DFT results

| compound | space group | theory | remark | heat of formation [eV/atom] |
|---|---|---|---|---|
| Li<sub>4</sub>MgZnSiGeO<sub>8</sub> | Pm | LDA | doubtful: it includes the strain energy of another functional's geometry | -2.5 |